Computed values

formula  symmetry  case  method  remark  result  experiment
tetragonal LuCo₂Ge₂  I4/mmm, No. 139  (100) surface, 7.7 Å film  hybrid DFT (HSE06)  -  density of electronic states g(E) within roughly 0.2 eV on either side of the Fermi level 0.445 states/eV per atom  -
trigonal Sn₂GeSe₃  P3m1, No. 156  Va(Se)⁰ defect (site 3 of 3), 24-atom cell, from the pure elements  DFT (LDA)  doubtful: it includes the strain energy of another functional's geometry  formation energy 2.2 eV  -
orthorhombic Cd₅ZnTe₆  I222, No. 23  Sb(Te) defect (next to 3 Cd and 1 Zn), 1 in 12  DFT (LDA)  -  calculated energy separation between the highest filled and lowest empty states 0.000 eV  -
AuPS₂  -  Va(P)⁰ defect in a sheet, 32-atom cell, from the pure elements  DFT (PBEsol)  -  formation energy 0.7 eV  -
L11 PdAg  R-3m  In substituting for Pd, 1 in 16  WC  doubtful  density of electronic states g(E) within roughly 0.4 eV on either side of the Fermi level 0.481 states/eV per atom  -
tetragonal Ba₂Sr₂SO₃  I4/mmm, No. 139  -  DFT (PBEsol)  doubtful  directional harmonic mean hole mass ⟨1/m_h*⟩⁻¹ 0.956 mₑ  -
Cs2NaMnH6  P-3m1  -  PBEsol+DMFT  -  largest screened d-shell local moment in the paramagnetic phase 2.256 μB; maximum equal-time d-shell moment 2.533 μB  -
monoclinic La₂YScO₆  P2₁/c, No. 14  -  DFT (r2SCAN)  -  average volume per atom 14 Å³/atom  -
elpasolite-type Rb₂NaAlF₆  -  As(Al) defect, 1 in 4  DFT (r2SCAN)  -  lattice parameter a 8.361 angstrom; mean distance between the dopant and its 6 nearest neighbours 2.036 angstrom; lattice volume change on a per-atom basis 3.755 %  -
SrCO3  P21/m  -  hybrid DFT (HSE06)  -  calculated band-gap energy 6.5 eV  -
tetragonal LaY₂Li₃  P4/mmm, No. 123  -  DFT (PBEsol)  -  density of electronic states g(E) within roughly 0.4 eV on either side of the Fermi level 1.295 states/eV per atom  -
tetragonal TiVMoCo  P4mm, No. 99  (110) surface, 8.5 Å film  DFT (LDA)  doubtful: it includes the strain energy of another functional's geometry  surface energy 2.7 J m-2  -
L12 VPt₃  -  Ta(Pt) defect, 1 in 24  hybrid DFT (HSE06)  -  substitution energy -0.6 eV  -
trigonal RuAgF₆  P3̄1c, No. 163  O(F) defect, 2.78% O  DFT (PBEsol)  -  net spin magnetization integrated over the cell 17 μB; maximum local spin moment 1.676 μB  -
Lu2Si2O7  C2/m  Sn substituting for Lu, 1 in 6  hybrid DFT (HSE06)  -  lattice parameter a 6.784 angstrom; lattice constant b 8.873 angstrom; c-axis lattice parameter 4.719 angstrom; mean distance between the dopant and its 6 nearest neighbours 2.255 angstrom; lattice volume change on a per-atom basis 0.094 %  -
tetragonal ScRu₂P₂  I4/mmm, No. 139  Va(Sc)⁰ defect, 25-atom cell  r²SCAN+SOC  -  density of electronic states g(E) within roughly 0.4 eV on either side of the Fermi level 0.378 states/eV per atom  -
orthorhombic RuAl₂  Fddd, No. 70  -  rSCAN  -  calculated energy separation between the highest filled and lowest empty states 0.197 eV  -
CmAs  Fm-3m  (001) surface, 5.8 Å film  DFT (LDA)  -  density of electronic states g(E) within roughly 0.2 eV on either side of the Fermi level 0.177 states/eV per atom; degree of spin polarisation around E_F 28.14 %; maximum local spin moment 6.642 μB  -
MgGeP2  I-42d  Rh substituting for Ge, 1 in 8  mBJ  -  calculated largest gap near E_F 0.799 eV; calculated energy separation between the highest filled and lowest empty states 0.000 eV  undoped MgGeP2 (sphalerite, F-43m): band gap 2.0 eV
MgZnSSe  Cm  Cu substituting for Zn (site 1 of 3), 1 in 9  hybrid DFT (HSE06)  doubtful: it includes the strain energy of another functional's geometry  substitution energy 1.9 eV  -
Co2Al5  P63/mmc  Pt substituting for Co (12-fold site), 1 in 8  hybrid DFT (HSE06)  -  density of electronic states g(E) within roughly 0.4 eV on either side of the Fermi level 0.193 states/eV per atom  -
monoclinic AlSBr  C2/m, No. 12  Cd(Al) defect, 1 in 12  DFT (r2SCAN)  -  calculated largest gap near E_F 3.388 eV; calculated energy separation between the highest filled and lowest empty states 0.291 eV  -
triclinic Sc₆P₂As₃Sb  P1̄, No. 2  Si(As) defect (site 1 of 2), 1 in 9  DFT (r2SCAN)  -  lattice parameter a 3.875 angstrom; lattice constant b 7.796 angstrom; c-axis lattice parameter 8.677 angstrom; mean distance between the dopant and its 6 nearest neighbours 2.698 angstrom; lattice volume change on a per-atom basis 0.010 %  -
orthorhombic HfTaNb₆  Amm2, No. 38  Va(Nb)⁰ defect (site 4 of 4), 32-atom cell, from the pure elements  PET-OMat-S (machine-learned potential)  -  formation energy 2.3 eV  -